Calculated properties

| compound | symmetry | case | functional | result |
|---|---|---|---|---|
| Fe2CoNi | Cm | neutral Ni vacancy, 36-atom cell | r2SCAN | largest spin moment on one atom 2.919 μB |
| Hf8C4N | R-3m | Si on the C site (site 1 of 2), 1 out of 8 | PBEsol | density of states within about 0.4 eV of the Fermi level 0.374 states/eV per atom |
| Ti2AlN | P63/mmc | (10-10) face, t_film = 10.3 Å | HSE06 | work function 3.90 eV |
| Nb5Te4 | I4/m | Ni on the Nb site (7-fold site), 1 out of 15 | r2SCAN | lattice constant a 10.36 Å; lattice constant c 3.739 Å; mean distance from the doped site to its 7 nearest neighbours 2.694 Å; change in volume per atom 0.263 % |